Simulation summary

cubic RhAgSrH₆ (F-43m) was studied in MS2, where its theoretical E_g equals 2.9 eV.
Within r²SCAN+D3(BJ), monoclinic VP₂ (vanadium diphosphide) (C2/m) (uniaxially strained by -0.8% along [001]) is found to have a DOS near E_F (about ±0.2 eV) of 0.125 states/eV per atom, a strain energy of 0.885 meV/atom and a stress along the uniaxial loading direction (positive for tension) of -2.729 GPa.
monoclinic YNa₂SbO₄ (P2/m) was studied in HSE06, where its B_0 equals 87 GPa.
Pt2GeSi (Fm-3m) was studied in r²SCAN, where its DOS near E_F (about ±0.2 eV) equals 0.348 states/eV per atom and its Fermi-surface average of v_F equals 9.593 10⁵ m/s.
monoclinic Sc₄PAsBi₂ (P2/m) (at 0.5 GPa) was studied in PBEsol (remark: without LO-TO splitting), where its top zone-centre optical mode equals 303 cm⁻¹.
monoclinic Bi₂OTe₂ (C2/m) was studied in SevenNet-0+D3(BJ) (machine-learned potential), where its enthalpy of formation equals -0.5 eV/atom.
Within PET-MAD-S 1.6 (machine-learned potential), MgCN2 (R-3m) (+1% biaxial strain in the (11-20) plane) is found to have a strain energy of 1.890 meV/atom and a mean in-plane stress σ_∥ (positive = tensile) of 2.750 GPa.
Within PBEsol+DMFT, Mn4Zn3GaPb4 (Amm2) (remark: not the ground state) is found to have a theoretical E_g of 0.0 eV.
rhombohedral NiCu₂Ba (R3m) was studied in OFR2, where its DOS near E_F (about ±0.2 eV) equals 0.559 states/eV per atom and its Fermi-surface average of v_F equals 4.778 10⁵ m/s.
Within r²SCAN+D3(BJ), monoclinic NbTaLa₂O₈ (Cm) is found to have a mean clamped-ion dielectric constant of 4.854 and a polarization-averaged long-wavelength refractive index of 2.203.
Within r²SCAN, orthorhombic Y₄PSb₃ (Cmmm) is found to have a DOS near E_F (about ±0.2 eV) of 0.109 states/eV per atom, a G_VRH of 43.92 GPa, an E_Hill of 108.7 GPa, a Voigt-Reuss-Hill Poisson ratio ν_VRH of 0.237, a longitudinal acoustic velocity (polycrystalline average) of 4.790 km s⁻¹ and a polycrystalline shear wave velocity of 2.812 km s⁻¹.
Sr2Fe2OSe2F2 (I4/mmm) was studied in HSE06, where its mean atomic volume equals 18 Å^3/atom.
Within DSH, K2ThSnS4 (P2/m) (on the lattice of Tl2ThSnS4) is found to have a theoretical E_g of 2.3 eV.
hexagonal Co₃YB₂ (P6/mmm) was studied in HSE06, where its theoretical E_g equals 0.0 eV. Experimentally, it has a band gap of 0 eV (a metal, no gap).
trigonal Al₄B₂As₃Sb₃ (P3m1) was studied in PBEsol, where its enthalpy of formation equals 0.2 eV/atom.
monoclinic ZnNaRbO₂ (C2/c) was studied in PBEsol+D3(BJ), where its hole effective mass (harmonic mean over directions) equals 1.398 m_e.